Calculated properties

At the ωB97X-D3(BJ) level, gaseous TaOI⁺ (doublet, cation of: iodooxotantalum) shows a harmonic wavenumber (mode 1 of 3 in ascending order) of 192 cm-1, a harmonic wavenumber (mode 2 of 3 in ascending order) of 271 cm-1 and a harmonic wavenumber (mode 3 of 3 in ascending order) of 1101 cm-1. According to HSE06 on r²SCAN geometries, an O atom (bonded to 2 In and 1 Ga; 3.88 Å from the defect) at interstitial H (charge -1; as H on metal; nearest metals Zn at 1.7 Å, Zn at 1.7 Å, Ga at 3.3 Å, Zn at 3.5 Å and In at 3.7 Å) in underdense amorphous InGaZnO₄ of density 5.53 g/cm³ (remark: such values missed their lab check; a learned potential made the glass; usually not the lowest form at this charge) has a quadrupole coupling C_Q of ¹⁷O of 6.20 MHz. According to HSE06 hybrid DFT, cobalt replacing aluminum (Co_Al) in wurtzite AlN (remark: less sure for a partly filled d or f shell; a charge may not be stable; the host's gap may be too narrow; this method missed its lab check) has a transition level above valence band (-1/-2) of 5.52 eV and a transition level below conduction band (-1/-2) of 0.08 eV. At the DFT (PBEsol) level, Cl substituting for Co at the Σ3 (112)[1-10] symmetric tilt grain boundary in fluorite CoSi2 (one solute atom per 1.04 nm²) (remark: not checked against measurements) shows a segregation energy from a substitutional site in bulk CoSi2 (negative if bound) (most stable site) of -0.61 eV.